ordered Cd0.5Zn0.5S [P3m1, #156] by DFT-r2SCAN => directional harmonic mean hole mass ⟨1/m_h*⟩⁻¹ 0.586 mₑ
ZrTaCN [P4/mmm] by DFT-r2SCAN => a-axis length 3.188 Å, c-axis length 4.575 Å, crystallographic density D_x 10.65 g/cm³, average distance from each atom to its closest neighbor 2.254 Å, shortest center-to-vertex distance in the C coordination polyhedron 2.254 Å, d_max from C to its first coordination shell 2.288 Å
rock-salt RbCl [Fm-3m], +3% biaxial strain in the (001) plane, other dimensions held by DFT-PBEsol => static dielectric constant ε_0 6.3; vs experimental value: unstrained RbCl (Fm-3m): static permittivity 4.9 (single crystal, 293 K, at 1 kHz)
BaZnO2 [P3121], +0.75% biaxial strain in the (0001) plane by revPBE+D3 => calculated direct gap E_g,dir 2.532 eV